Bi2CrAlO6 in R3; r2SCAN (remark: without LO-TO splitting); highest optical phonon frequency at Γ 720 1/cm
GdGa3O6 in R3, +2.4% axial strain in the [0001] direction; PBEsol (remark: without LO-TO splitting); highest optical phonon frequency at Γ 654 1/cm